Computed values

Mn2Bi2K2O7 (P-3m1) | PBE+U | total magnetic moment per atom 0.61 Bohr magnetons per atom
MnCo3Ag3O8 (R-3m) | r2SCAN | total magnetic moment per atom 0.20 Bohr magnetons per atom
CuVCl2F (C2/m), pressurized to 1.5 GPa | PBEsol (remark: doubtful: it relaxed to a cell whose proportions differ from the given one's by over 8%) | total magnetic moment per atom 0.00 Bohr magnetons per atom
NiZn2O3 (P-3m1) | LDA | total magnetic moment per atom 0.00 Bohr magnetons per atom
corundum V2O3 (R-3c) | optB88-vdW (remark: not the ground state) | total magnetic moment per atom 0.00 Bohr magnetons per atom
MnPO3 (C2/m) | r2SCAN | total magnetic moment per atom 0.00 Bohr magnetons per atom
Fe5Mn2Li5O12 (C2) | PBE+U | total magnetic moment per atom 0.04 Bohr magnetons per atom
CsMnFeF6 (Imma) | PBE+U | total magnetic moment per atom 0.00 Bohr magnetons per atom
AgAu2Co (Pmm2) | LDA | total magnetic moment per atom 0.44 Bohr magnetons per atom
SrEuO2 (P4/mmm) | LDA | total magnetic moment per atom 1.74 Bohr magnetons per atom
MnSe (P63/mmc), under uniaxial strain of -0.5% in the [0001] direction | r2SCAN | total magnetic moment per atom 0.00 Bohr magnetons per atom
MnHfSr2O6 (P4/mmm) | PBE (remark: not the ground state) | total magnetic moment per atom 0.30 Bohr magnetons per atom
MnGeS2 (C2/m), under biaxial strain of -1.5% in the (001) plane | LDA (VWN)+U | total magnetic moment per atom 0.00 Bohr magnetons per atom
V2SrNaF11 (I4/m) | r2SCAN | total magnetic moment per atom 0.13 Bohr magnetons per atom
Mn3NiLi2O8 (R-3m), +1% equibiaxial strain in (0001), other strain components zero | r2SCAN (remark: not the ground state) | total magnetic moment per atom 0.79 Bohr magnetons per atom [measured: unstrained LiNi0.5Mn1.5O4 (alloy, spinel): saturation moment per atom 0.469 μB (4.2 K)]
MnNaK2F6 (I4/mmm) | PBE+U | total magnetic moment per atom 0.40 Bohr magnetons per atom
Nb2Ni2BaO9 (Cmc21) | r2SCAN | total magnetic moment per atom 0.21 Bohr magnetons per atom
ZnMnCdS3 (Imm2) | PBEsol (remark: not the ground state) | total magnetic moment per atom 0.83 Bohr magnetons per atom
AgCuCr2Se4 (Cm), +1% biaxial strain in the (001) plane | PBE | total magnetic moment per atom 0.75 Bohr magnetons per atom
Pd4PtCo4Fe3 (Pmm2) | PBEsol | total magnetic moment per atom 1.43 Bohr magnetons per atom
Co6SiBi4 (P63/mmc) | PBE | total magnetic moment per atom 0.00 Bohr magnetons per atom
Cr2CuO4 (Fd-3m) | r2SCAN | total magnetic moment per atom 0.71 Bohr magnetons per atom [measured: Cr2CuO4 (spinel): saturation moment per atom 0.103 μB (4.2 K, at 10 kOe)]
CrN (Fm-3m), on the lattice of NbN | PW91 | total magnetic moment per atom 1.44 Bohr magnetons per atom
Ru2Ba3O7 (I4/mmm), under uniaxial strain of +1% in the [001] direction | PBEsol (remark: doubtful) | total magnetic moment per atom 0.17 Bohr magnetons per atom